First-principles data

DFT-r2SCAN predicts that TaN (space group P-6m2) (WC prototype, isotropic in-plane tensile strain in (0001), out-of-plane dimension relaxed) has a bond distance r_Ta–N (bond with the largest elongation, ε_biaxial = 10%) of 2.334 Å, a bond distance r_Ta–N (bond with the largest elongation, ε_biaxial = 12%) of 2.359 Å and a bond distance r_Ta–N (bond with the largest elongation, ε_biaxial = 14%) of 2.384 Å.